Computed values

At the DFT (r2SCAN) level, K$_{2}$MgHgF$_{6}$ (Fm-3m, cubic) shows a mean Bader basin volume V$_{Bader}$ of K of 19.7 Å^3, a mean Bader basin volume V$_{Bader}$ of Mg of 4.4 Å^3, a mean Bader basin volume V$_{Bader}$ of Hg of 17.1 Å^3 and a mean Bader basin volume V$_{Bader}$ of F of 15.2 Å^3. At the r2SCAN+rVV10 level, C$_{7}$H$_{8}$N$_{2}$ (I-4, tetragonal) shows a mean Bader basin volume V$_{Bader}$ of C of 10.4 Å^3, a mean Bader basin volume V$_{Bader}$ of H of 5.1 Å^3 and a mean Bader basin volume V$_{Bader}$ of N of 17.1 Å^3. At the DFT (r2SCAN) level, ScZrPdZn (P4mm, tetragonal) shows a mean Bader basin volume V$_{Bader}$ of Sc of 11.5 Å^3, a mean Bader basin volume V$_{Bader}$ of Zr of 15.8 Å^3, a mean Bader basin volume V$_{Bader}$ of Pd of 24.4 Å^3 and a mean Bader basin volume V$_{Bader}$ of Zn of 21.4 Å^3. According to DFT (r2SCAN), Sc3Pd4Ge2Si2 (Immm) has a mean Bader basin volume V$_{Bader}$ of Sc of 11.3 Å^3, a mean Bader basin volume V$_{Bader}$ of Pd of 18.9 Å^3, a mean Bader basin volume V$_{Bader}$ of Ge of 22.3 Å^3 and a mean Bader basin volume V$_{Bader}$ of Si of 13.8 Å^3.